Calculations on Au<sub>3</sub>S<sub>3</sub>SeTa (R3m, #160) with WC (remark: doubtful: it includes the strain energy of another functional's geometry) yield an energy of mixing from Au3TaSe4 and Au3TaS4 in the P-43m structure of -3.251 meV/atom.